V3SiC2 [P63/mmc] | r2SCAN | abs. cross section per particle volume (small sphere in water, 400–700 nm) 13 μm²/μm³ | abs. cross section per particle volume (small sphere in water, 700–1350 nm) 6.8 μm²/μm³
Ti3Al5 [Cmmm] | r2SCAN | R at λ = 450 nm 51 % | R at λ = 550 nm 52 % | R at λ = 633 nm 55 % | R at λ = 650 nm 55 %
betaII-Li2ZnSiO4 | r2SCAN | elastic constant C44 45.6 GPa | elastic constant C55 50.2 GPa | elastic constant C66 45.2 GPa
NbV2Ga [P4/mmm] | r2SCAN | resistivity–mean free path product along the worst axis 35.6 ×10⁻¹⁶ Ω m²